Calculated properties

ωB97M-V/SMD//B3LYP-D4 with no outer waters predicts that the aqueous conversion of [CoCl3(OH)(H2O)2]⁻ (octahedral, singlet) to [CoCl3(OH)]⁻ (tetrahedral, quintet) (water in the balanced reaction taken as liquid) (remark: not checked against measurements; a closed shell was kept, though an open one is lower) has a ΔG°(25 °C) of -37.3 kJ/mol.
optB88-vdW//rev-vdW-DF2 predicts that the loss of one F atom from adsorbed IrF$_4$ to the Al/Ir-terminated IrAl(110) surface, leaving IrF$_3$* and F* (remark: this method puts whole depositions too far uphill) has a ΔE of reaction with adsorbates at infinite separation of -0.13 eV.
rev-vdW-DF2 predicts that HI* on O-precovered Mo(110), 10.7 O nm⁻² (simulation cell of 1.12 nm² in the surface plane) (remark: this method missed its lab check on clean surfaces; the layer has a lower arrangement that the search missed) has an adsorption energy E$_{ads}$ (negative = bound) of -0.85 eV.
r²SCAN+rVV10 gives the etch step (*N)2(*NH)SiF + HF(g) → (*N)2SiF2···*NH2 (HF adding across the Si-N back bond (to *NH)) on β-Si$_3$N$_4$(0001) surface with 6.0 F atoms and 6.0 NH groups per nm² (periodic slab with a lateral area of 1.50 nm²) (remark: not checked against measurements) a reactant adsorption energy (negative if bound) of -0.24 eV and a product energy minus the sum of the isolated reactant energies of 0.14 eV.
r²SCAN+rVV10 gives tricarbonyl(trimethylenemethane)ruthenium adsorbed on a full inhibitor layer of 3-hexyne (bound by hexyne + H* → C6H11*; 2.5 per nm²) on a-HfO$_2$ with an OH site density of 6.7 sites/nm² (lateral cell area: 1.19 nm²) (remark: one patch of a glass that a learned potential made) a shortest O–H distance between the molecule and the surface (O in the molecule, H in the surface) of 2.00 Å, a vertical position of the precursor's Ru atom relative to the topmost non-hydrogen atom of the unperturbed layer, positive above of 1.4 Å and a sum of the Bader net atomic charges over the adsorbed molecule of -0.01 e.
ωB97M-V/SMD//B3LYP-D4 gives the fourth transition state in the aqueous cleavage of the Ge-O bond of Ge(OH)3-OGeH3 (a cluster model of GeO2) by H2O2 (keeping its O-O bond) (3 further explicit waters, etchant at 1 mol/L, associative path; at this point: Ge-O breaks) a Ge(central)–O(leaving) Wiberg index of 0.17, a net atomic charge of the germanium centre from intrinsic atomic orbitals of 1.74 e and a net atomic charge of the leaving O from IAO population analysis of -0.81 e.
ωB97M-V//ωB97X-D3(BJ) predicts that gaseous SnF3(PH3) (name: trifluoro(phosphine)tin) (remark: not checked against measurements) has an IE_ad of 7.70 eV.
r2SCAN meta-GGA predicts that the nitrogen-on-oxygen substitutional defect in amorphous indium-gallium-zinc oxide (In:Ga:Zn molar ratio of 2:1:1) (O site, d(O–Zn) = 1.92, 2.02 Å and d(O–In) = 2.09, 2.15 Å in the defect-free cell, E$_F$ = E$_{CBM}$, chemical potentials from ½N$_2$ and ½O$_2$) (remark: a learned potential made the glass; not checked against measurements, and a related check on crystals missed; one site in one model) has a formation energy of the defect in the +1 charge state of 5.29 eV and a formation energy of the defect in the -1 charge state of 3.93 eV.
harmonic transition-state theory on RPBE//rev-vdW-DF2 predicts that the bond scission of adsorbed WOF that gives WF* and O* on tungsten (110) has a log10 k$_{fwd}$ (s⁻¹) at 200 °C of 3.4, a log10 k$_{fwd}$ (s⁻¹) at 300 °C of 5.1, a log10 k$_{fwd}$ (s⁻¹) at 400 °C of 6.3 and a log10 of the site-normalized backward rate constant in s⁻¹ at unit coverages, 300 °C of 4.3.
r²SCAN+rVV10//rev-vdW-DF2 gives the Al(N(CH$_3$)$_2$)2[CH3C(NCH3)2] surface species on the Al/Rh-terminated (110) facet of RhAl (Me-amd: N,N'-dimethylacetamidinate) (remark: the same calculation in rev-vdW-DF2 missed its lab check on binding energies) a harmonic Gibbs free energy of adsorption at 10 Pa and 200 °C of -0.96 eV, a harmonic Gibbs free energy of adsorption at 10 Pa and 300 °C of -0.57 eV and a harmonic Gibbs free energy of adsorption at 10 Pa and 400 °C of -0.18 eV.
r²SCAN + T-matrix and Boltzmann transport predicts that a substitutional Mo impurity (MoGe) in Ge (germanium) (neutral charge state, spin moment 2 μ$_B$, defect density 1×10²⁰ cm⁻³, within the RTA at 300 K) (remark: this method missed its lab check; leaves out scattering by the defect's spin or reorientation) has a frequency below which phonons contribute 50% of κ$_L$ of 1.1 THz and a phonon MFP Λ at κ$_{cum}$/κ$_L$ = 50% of 570 nm.
r2SCAN meta-GGA predicts that an O atom (bonded to 2 In and 1 Zn; 1.74 Å from the defect) at interstitial H (charge +1; as a hydroxyl; nearest metals Ga at 2.3 Å, Zn at 2.5 Å, Zn at 2.9 Å, In at 3.0 Å and In at 3.1 Å) in amorphous multicomponent oxide with In, Ga and Zn cations in a mole ratio of 2:2:1 (remark: such values missed their lab check; a learned potential made the glass) has a ¹⁷O quadrupolar coupling constant C_Q of 2.93 MHz and an EFG tensor asymmetry of 0.18.